{"formula": "tetragonal silica", "sg": "I4₁/amd, no. 141", "xc": "MACE-MPA-0 (machine-learned potential)", "energy relative to the P41212 structure [meV/atom]": 265.5}